Calculated properties

- C2H6 adsorbed on α-cristobalite SiO2(101) with 4.9 Si-CH3 per nm², coverage 0.61 per nm², intact: rev-vdW-DF2//r2SCAN+rVV10 (remark: not checked against measurements) energy of adsorption, negative when adsorption is favorable -0.19 eV
- Ti(NMe2)4 adsorbed on bare Si(100), with buckled dimers (p(2×2)), molecular adsorption, coverage 0.85 nm⁻²: ωB97M-V//r2SCAN+rVV10 (remark: the same calculation in r2SCAN+rVV10 missed its lab check; partly dissociated, with a bond stretched by over 18%) energy of adsorption, negative when adsorption is favorable -3.73 eV
- acetylacetone (enol) adsorbed on hydroxylated monoclinic HfO2(-111), with 2.3 terminal OH, 2.3 bridging OH and 2.3 H2O per nm², molecular adsorption, coverage 0.76 nm⁻²: r2SCAN+rVV10 (remark: not checked against measurements; at best metastable, as a reacted form is lower in r2SCAN+rVV10) energy of adsorption, negative when adsorption is favorable -1.25 eV
- acetylacetone (enol) adsorbed on fluorinated α-Al2O3(0001), with 15.3 bridging F per nm², molecular adsorption, coverage 0.73 nm⁻²: RPA@PBEsol//r2SCAN+rVV10 (remark: not checked against measurements) energy of adsorption, negative when adsorption is favorable -0.31 eV